SevenNet-l3i5 (machine-learned potential) gives ordered In0.75Ga0.25P [#215] (under biaxial strain of -1.2% in the (111) plane) an average volume per atom of 25 Å3/atom.